| crystal | space group | system | functional | result |
|---|---|---|---|---|
| NiCo3Si4 | R3 | - | GGA-PBEsol | formation energy -0.69 eV per atom |
| K2NaP | F-43m | - | PET-OMat-S (machine-learned potential) | volume 28.1 Å³ per atom |
| BaCaY4O8 | F-43m | - | GGA-PBEsol | longitudinal speed of sound in a polycrystal 5.921 km/s; transverse speed of sound in a polycrystal 2.869 km/s; elastic Debye temperature 377.8 K |
| TiTa4Mo | C2/m | - | GGA-PBEsol | elastic Debye temperature 277.8 K |
| CaAgZn2 | R-3m | - | GGA-PBEsol | lowest optical phonon at the zone centre (negative if imaginary) 50.45 cm⁻¹; resistivity from phonons at 300 K (in the basal plane) 13.36 μΩ cm; resistivity from phonons at 300 K (along c) 29.47 μΩ cm; electron-phonon coupling constant λ 0.575; electrons' mean free path at 300 K 7.120 nm |
| HfPdCuIn | F-43m | +4.5% biaxial strain in the (110) plane, other dimensions held | HSE03 | lowest optical phonon at the zone centre (negative if imaginary) 70.63 cm⁻¹ |
| Ca2SnF8 | C2/m | - | MS1 | volume 14.3 Å³ per atom |
| BaCaZnSb2 | Cmc21 | - | HSE06 hybrid DFT | calculated band gap 0.58 eV |